Calculated properties

Y4Cd4AlGa3 in Imm2 by BEEF-vdW (remark: doubtful: it includes the strain energy of another functional's geometry) -> enthalpy of mixing ΔH_mix from the P63/mmc end members YCdAl and YCdGa -0.471 meV/atom